Computed values

1. (CH3)2NNH2 on Ru(0001) precovered with C10H14 (p-cymene) at 0.6 per nm², 1.59 nm² cell, cymene: p-cymene: rev-vdW-DF2 shortest bond from adsorbate N to surface Ru 2.19 Å, C-N bond length within the adsorbate 1.48 Å, N-N bond length within the adsorbate 1.48 Å